| crystal | space group | system | method | remark | result |
|---|---|---|---|---|---|
| BaRuPtO6 | P312 | (11-20) surface, 7.9 Å film | r2SCAN+rVV10 | - | theoretical band gap 0.44 eV |
| rock-salt ZnO | Fm-3m | V substituting for Zn, 6.25% V | PBEsol+DMFT | - | largest lasting moment of a d shell in the paramagnet 2.939 μB; largest instantaneous moment of a d shell 3.014 μB |
| HfTi2Zn3 | P4/mmm | - | r²SCAN | - | volume 16.0 Å³/atom |
| RhCo₇ | #225 | platinum at the rhodium position, 1 out of 4 | PBEsol+DMFT | - | largest lasting moment of a d shell in the paramagnet 1.016 μB; largest instantaneous moment of a d shell 1.708 μB |
| NiAg2Cu4 | R3m | (11-20) surface, 4.0 Å film | r²SCAN | doubtful | density of states within about 0.2 eV of the Fermi level 0.362 states/eV per atom; spin polarisation near the Fermi level -30.43 % |
| Nb₁₂MoAl₃ | #47 | mercury at the aluminum position (site 1 of 2), 1 out of 6 | PET-OMat-S (machine-learned potential) | - | substitution energy 1.25 eV |
| RhNi₄Cu₄ | #139 | - | PBEsol | - | density of states within about 0.2 eV of the Fermi level 1.342 states/eV per atom; spin polarisation near the Fermi level -16.66 %; largest spin moment on one atom 0.132 μB |
| Nb₅SnGe₂ | #69 | neutral germanium-site vacancy (site 1 of 2), 32-atom supercell, referenced to the pure elements | r²SCAN | - | defect formation energy 2.87 eV |